CuGaTeS (I212121), (011) surface by r²SCAN → surface energy σ 0.39 J/m²
Fe1 P15 Tb16 (#229) by r²SCAN (remark: 4f moments left out; the magnetic order is undecided) → maximum magnetic moment on an individual atom 2.84 μB, saturation magnetic polarisation Js 0.04 T, absolute spin polarisation at the Fermi level 9 %
Pr2GaSe (Cmcm) by r²SCAN → average volume per atom 27.4 Å³ per atom
N5 Th1 Y4 (#12) by r²SCAN (remark: 100% if the elements aren't told apart) → area fraction of the dominant facet family in the Wulff shape 68 %
Pd1 Te5 (#10) by r²SCAN → average volume per atom 29.6 Å³ per atom
Ba3 In4 La1(104) slab (#123) by GGA-PBEsol → work function Φ 2.98 eV
Y2O2(O2) (C2/m), (11-1) surface by r²SCAN → surface energy σ 0.99 J/m²
B18 Ba2 Sr1 (#123), nitrogen at an interstitial site by r²SCAN → binding energy of a single interstitial N atom -1.20 eV, partial atomic volume of a single added N atom 15.9 Å³, M_tot(host cell + one N atom) − M_tot(host cell) 0.00 μB
Pd4 Se1(211) slab (#114) by r²SCAN → surface energy σ 1.20 J/m²
C1 O5 Ti4(100) slab (#5), slab: large by BEEF-vdW, on RPBE's structures → BEEF-vdW hydrogen adsorption energy E_ads 0.21 eV
SrZnB2O5 (C2) by HSE → calculated smallest direct band-gap energy Eg,dir 6.00 eV, calculated Eg (with SOC) 5.46 eV, calculated density 3.90 g/cc, energy above the lowest-energy combination of other phases 24 meV/atom
Al7 Cr1 O48 Ta16 (#69) by r²SCAN → maximum magnetic moment on an individual atom 2.44 μB, saturation magnetic polarisation Js 0.00 T, E(lowest non-FM order) − E(FM) -68 meV per magnetic atom